Computed values

Within HISS, the F-decorated V_O near the interface between the (100) face of orthorhombic Hf₀.₅Zr₀.₅O₂ and amorphous SiO₂ (1.8 Å deep in the o-phase Hf₀.₅Zr₀.₅O₂, relative to interface 1) (remark: one site in one model; one charge is only metastable; the same calculation in HSE06 missed its lab check) is found to have an E_t − E_V (0/-1, o-Hf₀.₅Zr₀.₅O₂) of 6.49 eV.